## BaPtSe$_6$ in P$\bar{1}$, triclinic
MS2 results
calculated minimum direct band gap: 1.288 eV

## Ni5Sn in Cmmm
DFT (PBEsol) results
net magnetic moment μ: 0.04 μB per atom